Simulation summary

Ag2Zr(PO4)2 [P-3] / DFT (r2SCAN) / ΔEf: -2.23 eV/atom
Li3LuAs2 [P-3m1] / DFT (r2SCAN) / ΔEf: -1.11 eV/atom
HfPtY [P4/nmm, #129] / DFT (r2SCAN) / ΔEf: -0.94 eV/atom
Al2Cu2Sr [P4/nmm, #129] / DFT (r2SCAN) / ΔEf: -0.23 eV/atom
RuSb2Th [P4/nmm, #129] / DFT (r2SCAN) / ΔEf: -0.73 eV/atom
YGaCl4 [C2/c] / r2SCAN+rVV10 / ΔEf: -2.04 eV/atom
B2La5N4O2 [C2/m, #12] / DFT (r2SCAN) / ΔEf: -2.02 eV/atom
AuMnZn2 [I-4m2, #119] / DFT (r2SCAN) / ΔEf: -0.19 eV/atom